Computed values

initially bare Si(100), with buckled dimers (p(2×2)), after adding 13.5 F per nm², one impact of a neutral 50 eV Ar atom, incident at 75° from the normal, on a line that passes 1.42 Å from F 0.9 Å above the top and 1.69 Å from F 0.3 Å above the top, slab at 0 K, at the moment of the greatest force on the projectile
functional: PBEsol on r2SCAN geometries
remark: not checked against measurements; one trajectory, not a mean
potential energy relative to the slab at rest and the projectile at infinity: 3.92 eV